Computed values

Within SevenNet-l3i5 (machine-learned potential), AgBTeSe (I212121, no. 24) (remark: doubtful: the cell and its end members may not have kept one structure) is found to have a ΔH_mix relative to AgBSe2 (I-42d) and AgBTe2 (I-42d) of 4.267 meV per atom.